## Al5C3N [P6_3mc], (21-30)-oriented surface
r²SCAN results
surface energy: 1.84 J/m²

## CrNiB3 [Cmcm], (170) surface
r²SCAN results
surface energy: 2.07 J/m²

## InZn15Cd16PTe31 [Cm], (11-1)-oriented surface
r²SCAN results
surface energy: 0.29 J/m²

## IrEr2Na3S6 [C2/m], (10-1)-oriented surface
r²SCAN results
surface energy: 0.56 J/m²